When Co1 Cu1 [#166] is calculated with PET-OMat-S (machine-learned potential), the formation enthalpy is 0.14 eV atom⁻¹.
We ran DFT-PBE on ScInS2Te [Imm2] and found that its formation enthalpy is -0.93 eV atom⁻¹.